Calculated properties

## BaIrAs (space group No. 198)
r²SCAN+rVV10 results
interband ε2 (0.5 eV): 20
interband ε2 (0.75 eV): 19
interband ε2 (1 eV): 20
interband ε2 (1.25 eV): 20
interband ε2 (1.5 eV): 16
interband ε2 (2 eV): 12

## RbInTiF₆ (space group No. 8)
r²SCAN+U results
mean Bader basin volume (Rb): 24.9 Å³
mean Bader basin volume (In): 27.3 Å³
mean Bader basin volume (Ti): 6.5 Å³
mean Bader basin volume (F): 15.1 Å³

## Sc₂OBr₂ (space group No. 12)
r²SCAN+rVV10 shifted to the HSE06 gap results
calculated onset above band gap: 0.12 eV
onset of direct absorption at 10 per μm: 1.22 eV
direct absorption at 589 nm: 20 per μm
efficiency of an ideal solar cell 0.5 μm thick by direct absorption: 19.2 %

## BaAg₂GeSeS₃ (space group No. 8)
r²SCAN+rVV10 results
nearest neighbours (Ge–S): 2.22 Å
nearest neighbours (Ge–Se): 2.35 Å
nearest neighbours (Ag–S): 2.56 Å
nearest neighbours (Ba–S): 3.25 Å

## Na₂UNp₂Se₆ (space group No. 12)
r²SCAN+rVV10 results
nearest neighbours (U–Se): 2.84 Å
nearest neighbours (Np–Se): 2.92 Å
nearest neighbours (Na–Se): 3.01 Å

## ScAgSb₂ (space group No. 129)
r2SCAN results
unscreened plasma energy of free electrons: 4.57 eV
least unscreened plasma energy over polarisations: 2.41 eV
lowest plasmon: 14.76 eV
sunlight absorbed by an opaque piece: 42 %
daylight through a 10 nm film: 22 %
width of hyperbolic range: 0.22 eV

## La₂IrPt (space group No. 164)
r2SCAN results
calculated band gap: 0.0 eV

## LaYMg₁₄ (space group No. 187)
r2SCAN results
field gradient Vzz (La): 4.74 ×10²¹ V/m²
field gradient's asymmetry (La): 0.00
quadrupole coupling size (La): 23.6 MHz
highest NQR line (La): 5.06 MHz
field gradient Vzz (Y): 3.50 ×10²¹ V/m²
field gradient's asymmetry (Y): 0.00

## NbBr₅ (space group No. 2)
r²SCAN+rVV10 shifted to the HSE06 gap results
calculated onset above band gap: 0.13 eV
onset of direct absorption at 10 per μm: 2.66 eV
direct absorption at 589 nm: 0.00 per μm
efficiency of an ideal solar cell 0.5 μm thick by direct absorption: 11.2 %

## TmFeO₃ (space group No. 185)
r²SCAN+U results
mean Bader basin volume (Tm): 11.8 Å³
mean Bader basin volume (Fe): 8.9 Å³
mean Bader basin volume (O): 13.2 Å³

## FrVBr₃ (space group No. 194)
r²SCAN+U+rVV10 results
energy above hull: 0.0 meV/atom
density: 5.36 g/cm³
formation energy with spin-orbit coupling: -1.592 eV/atom

## C₈H₈AgN₃O₃ (space group No. 2)
r²SCAN + SOC results
r2SCAN gap with the coupling: 2.77 eV

## Ca₅Cr₃O₁₃ (space group No. 1)
r²SCAN+U results
hole mass (at 16° from [111]): 12 m_e
hole mass (at 4° from [1−1−1]): 37 m_e

## cubic VN
r2SCAN results
permittivity at 633 nm (ε1): 2.0
permittivity at 633 nm (ε2): 10

## Pd8Sn2Sb (space group C2/m)
r2SCAN results
nearest neighbours (Pd–Sn): 2.63 Å
nearest neighbours (Pd–Sb): 2.65 Å

## Ba2HgBiP (space group P21/m)
r²SCAN+rVV10 results
mean Bader charge (Ba): 1.34 e
mean Bader charge (Hg): -0.37 e
mean Bader charge (Bi): -0.92 e
mean Bader charge (P): -1.39 e

## FeIr₄Zn₂Ge (space group No. 123)
r2SCAN results
electrons per atom (filled shells, Ge 4s): 1.4
band centre from the Fermi level (filled shells, Ge 4s): -10.57 eV
electrons per atom (filled shells, Ge 4p): 3.0
band centre from the Fermi level (filled shells, Ge 4p): -5.61 eV

## U₄As₃N₄ (space group No. 38)
r2SCAN results
magnetisation: 0.35 T
spin polarisation at Fermi level: 85 %

## Mg₂MnAsO₆ (space group No. 1)
r²SCAN+U results
mean Bader basin volume (Mg): 4.6 Å³
mean Bader basin volume (Mn): 8.0 Å³
mean Bader basin volume (As): 6.0 Å³
mean Bader basin volume (O): 12.5 Å³

## Li₃Tl₃VCl₈ (space group No. 166)
r²SCAN+U+rVV10 results
effective density of valence states at 300 K: 9.3e+20 per cm³
distance to the next valence band of its spin: 0.00 eV
distance to the valence top of the other spin: 1.32 eV

## YRhPt₂ (space group No. 123)
r2SCAN results
wavelength (dip in reflectance): 570 nm
reflectance (dip in reflectance): 42 %

## Zr2Ni3Sn2 (space group R3m)
r2SCAN results
nearest neighbours (Zr–Ni): 2.61 Å
nearest neighbours (Ni–Sn): 2.65 Å

## Pd₂CuAu (space group No. 166)
r2SCAN results
field gradient Vzz (Pd): -0.74 ×10²¹ V/m²
field gradient's asymmetry (Pd): 0.00
quadrupole coupling size (Pd): 11.9 MHz
highest NQR line (Pd): 3.56 MHz
field gradient Vzz (Cu): -1.70 ×10²¹ V/m²
field gradient's asymmetry (Cu): 0.00

## V3Cr2Ga3 (space group Imm2)
HSE06 results
calculated band gap: 0.0 eV